Calculated properties

Crystal  Symmetry  Case  Functional  Result  experimental value
LuAuGe  P63mc  +2% uniaxial strain along [1-100], other dimensions held  DFT (PBEsol)  DOS within ~0.2 eV of E_F 0.189 states/eV per atom; orientationally averaged unscreened plasma frequency 1.737 eV; orientationally averaged ρλ figure of merit 77.83 10⁻¹⁶ Ω m²; strain energy per atom 4.285 meV/atom; uniaxial stress σ (positive in tension) 3.461 GPa  -
Zr2RhP  Amm2  constrained to the Zr2NiP lattice  DFT (r2SCAN)  DOS within ~0.2 eV of E_F 0.779 states/eV per atom; mean carrier speed at the Fermi energy 3.426 10⁵ m/s; orientationally averaged unscreened plasma frequency 4.065 eV; orientationally averaged ρλ figure of merit 11.41 10⁻¹⁶ Ω m²  -
Cu2Al3  P-3m1  shear strain of +3.6% between the [11-20] and [0001] directions  r2SCAN+D3(BJ)  DOS within ~0.2 eV of E_F 0.223 states/eV per atom  -
NiCo4Pd  P2/m  -  PBEsol+SOC  DOS within ~0.2 eV of E_F 0.910 states/eV per atom; highest spin magnetic moment among all atomic sites 1.703 μ_B; magnitude of the largest atomic orbital magnetic moment 0.075 μ_B  -
YVIr2Al  I-4m2  -  r2SCAN+rVV10  DOS within ~0.2 eV of E_F 1.082 states/eV per atom  -
NiAs-type SnCu  -  -  MS2  DOS within ~0.2 eV of E_F 0.298 states/eV per atom; mean carrier speed at the Fermi energy 11.47 10⁵ m/s  -
Mn3Ir  Pm-3m  -  GAM  DOS within ~0.2 eV of E_F 0.586 states/eV per atom; mean carrier speed at the Fermi energy 4.159 10⁵ m/s; spin polarization P close to the Fermi level -30.56 %; highest spin magnetic moment among all atomic sites 4.051 μ_B  ordered moment 2.6 μB (L12 (AuCu3 type), for Mn)
HfZrPt2Ga4  Amm2  P = 4 GPa  DFT (PBEsol)  DOS within ~0.2 eV of E_F 0.370 states/eV per atom  -
CaTi2Ir2  I4/mmm  at 2.5 GPa  DFT (PBEsol)  DOS within ~0.2 eV of E_F 0.803 states/eV per atom  -
PbGe4  R3m  constrained to the SnGe4 lattice  MS2  DOS within ~0.2 eV of E_F 0.095 states/eV per atom  -
fluorite-type PtSn2  Fm-3m  -  hybrid DFT (HSE06)  DOS within ~0.2 eV of E_F 0.267 states/eV per atom; mean carrier speed at the Fermi energy 10.68 10⁵ m/s  -
BaPdAlSi2  I-4m2  constrained to the CaPdAlSi2 lattice  r2SCAN+rVV10  DOS within ~0.2 eV of E_F 0.238 states/eV per atom  -
ZrIrCuAl  F-43m  -  DFT-LDA  DOS within ~0.2 eV of E_F 0.707 states/eV per atom; mean carrier speed at the Fermi energy 3.412 10⁵ m/s  -
Cu7Si  Fm-3m  +0.5% uniaxial strain along [110]  DFT (r2SCAN)  DOS within ~0.2 eV of E_F 0.255 states/eV per atom; strain energy per atom 0.153 meV/atom; uniaxial stress σ (positive in tension) 0.843 GPa  -
AlLaPt  P4/nmm  -  HSEsol+SOC  DOS within ~0.2 eV of E_F 0.501 states/eV per atom  -
Y3As2Bi  P-3m1  -  DFT (PBEsol)  DOS within ~0.2 eV of E_F 0.240 states/eV per atom  -